Within r2SCAN0, the point defect Bi_{Se} (4-fold site) in CaSe4Y2 in P2/m (1 out of 16) is found to have a calculated widest gap near the Fermi level of 1.592 eV, a calculated gap between filled and empty levels of 1.592 eV, a net spin moment of the cell of 1 μB and a largest spin moment on one atom of 0.434 μB.